Calculated properties

DFT (PBEsol) run on cubic Ir (space group Fm-3m, no. 225), randomly distributed substitutional As on Ir sites, defect-to-lattice-site ratio 2.9:100 finished: closest As···As contact = 2.98 Å, shortest As–Ir distance = 2.58 Å, closest Ir···Ir contact = 2.66 Å